Calculations on the reaction In-O + NH3 → In-NH2 + H-O of one molecule with one In-O bond in amorphous InGaZnO4 (at one 2.14 Å bond picked as typical, with the attacked In bonded to 6 O, and the leaving O to 1 Ga and 2 In at angles of 120° and 131° to the bond, at the transition state) with r2SCAN+rVV10 (remark: a learned potential made the glass; other bonds change too) yield a Bader charge of the attacked In of 1.89 e, a Bader charge of the leaving O of -1.33 e, a Bader charge of the molecule's N of -1.42 e and a Bader charge of the transferred H of 0.58 e.